formula; system; method; remark; isotropic hyperfine parameter A_iso of ¹⁴N [MHz]; nitrogen-14 anisotropic hyperfine parameter (A∥ − a)/2 [MHz]
2H-AlN; N self-interstitial complexed with substitutional Hf on the Al site, charge +1, spin 1/2, about C1 symmetry, nucleus: N with 1 N at 1.34 Å, 2 Al at 1.86 to 1.93 Å and 1 Hf at 2.14 Å, part of the defect, 1.34 Å from the atom with the most spin; r²SCAN on HSE06 geometries; in a test radical the isotropic part was over 25% off the all-electron value; 15.7; 15.8